* SrPtTeO6 (space group P312): r2SCAN meta-GGA magnetic moment per atom 0.00 Bohr magnetons per atom
* Sm3AlGeS7 (space group P63): HSE06 hybrid DFT (remark: 4f moments left out) magnetic moment per atom 0.00 Bohr magnetons per atom
* rock salt AlN: r2SCAN meta-GGA magnetic moment per atom 0.00 Bohr magnetons per atom
* triclinic Rb4Re2O9 (space group P1, No. 1): r²SCAN0 magnetic moment per atom 0.00 Bohr magnetons per atom
* orthorhombic B2AsP (space group Pna21, No. 33): r2SCAN meta-GGA magnetic moment per atom 0.00 Bohr magnetons per atom
* orthorhombic SrGe2O5 (space group Pnma, No. 62): r2SCAN meta-GGA magnetic moment per atom 0.00 Bohr magnetons per atom
* Ta2AsTe (space group P-6m2): r2SCAN meta-GGA magnetic moment per atom 0.00 Bohr magnetons per atom
* monoclinic PtSnSe4 (space group P2/c, No. 13): HSE06+D3 magnetic moment per atom 0.00 Bohr magnetons per atom